## CoCr$_{3}$S$_{4}$Br$_{4}$, isolated sheet, uniaxially strained by +2.4% along a shortest lattice vector, transverse dimensions unchanged
DFT-HSE06 results
net moment: 0.75 μB/atom